Computed values

Calculations on CsPbBr3(010) [Pnma] covered by SnS(100) [Pnma] with r2SCAN+rVV10 yield a work of separation of 0.362 J/m², a shortest distance across of 3.46 Å and an interface dipole of -0.942 eV.
Calculations on R-3m NiBr2(0001) on P63/mmc GaSe(0001) with r2SCAN+rVV10 yield a work of separation of 0.244 J/m², a shortest distance across of 3.92 Å and an interface dipole of -0.0320 eV.
Calculations on F-43m ZnS(110) on P3121 Te(10-10) with r2SCAN+rVV10 yield a work of separation of 0.219 J/m², a shortest distance across of 2.89 Å and an interface dipole of 0.462 eV.
Calculations on Ir(111) on an Y2Si2O7(110) substrate with r2SCAN+rVV10 (remark: this method failed a lab check: a work of adhesion's change between two substrates) yield a work of separation of 1.12 J/m², a work of adhesion (at most twice the metal's surface energy) of 1.12 J/m² and a contact angle of 128 degrees.
Calculations on TbNiSb(110) [F-43m] covered by Xe(110) [Fm-3m] with r2SCAN+rVV10 yield a work of separation of 0.291 J/m², a shortest distance across of 3.33 Å and an interface dipole of -0.940 eV.
Calculations on ZnIn2Te4(100) [I-4] covered by NaF(100) [Fm-3m] with r2SCAN+rVV10 yield a work of separation of 0.117 J/m², a shortest distance across of 3.03 Å and an interface dipole of -0.382 eV.
Calculations on TeO3(10-11) [R-3c] covered by Na2Te(111) [Fm-3m] with r2SCAN+rVV10 yield a work of separation of 2.02 J/m², a shortest distance across of 2.07 Å and an interface dipole of -4.81 eV.
With r2SCAN+rVV10, we obtain for P6/mmm TaB2(10-12) on C2/m Lu2Si2O7(110) (remark: this method failed a lab check: work of separation) a work of separation of 1.55 J/m².
With r2SCAN+rVV10, we obtain for CdTe(110) [F-43m] covered by BaSe(100) [Fm-3m], coincidence cell 2 a work of separation of 0.304 J/m², a shortest distance across of 2.82 Å and an interface dipole of -1.23 eV.
With r2SCAN+rVV10, we obtain for I41/a CaMoO4(001) on I-42m Cu2WS4(001) a work of separation of 0.396 J/m², a shortest distance across of 3.02 Å and an interface dipole of 0.548 eV.
Calculations on Si(110) [Fd-3m] covered by Ca3PN(110) [Pm-3m] with r2SCAN+rVV10 yield a work of separation of 1.70 J/m², a shortest distance across of 1.69 Å and an interface dipole of -3.25 eV.
Calculations on PbTiO3(100) [P4mm] covered by KZnF3(100) [Pm-3m] with r2SCAN+rVV10 yield a work of separation of 1.63 J/m², a shortest distance across of 2.06 Å and an interface dipole of -1.85 eV.
Calculations on AgMg(110) on a Ta-ended Ta2N(10−11) substrate with r2SCAN+rVV10 yield a work of separation of 2.85 J/m², a work of adhesion (at most twice the metal's surface energy) of 2.18 J/m², a contact angle of 0 degrees and a spacing of 1.72 Å.
Calculations on P-421m BaTe3(001) on Pnma Sb2Se3(101) with r2SCAN+rVV10 yield a work of separation of 0.288 J/m², a shortest distance across of 2.89 Å and an interface dipole of 0.321 eV.
With r2SCAN+rVV10, we obtain for P-3m1 ThCu2P2(10-11) on I-42m Ag2ZnSnS4(001) a work of separation of 0.940 J/m², a shortest distance across of 2.41 Å and an interface dipole of -0.375 eV.
Calculations on Fe(100) [Im-3m] covered by NbIr3(100) [Pm-3m] with r2SCAN+rVV10 yield a work of separation of 6.25 J/m², a shortest distance across of 2.57 Å and a contact potential of 1.30 eV.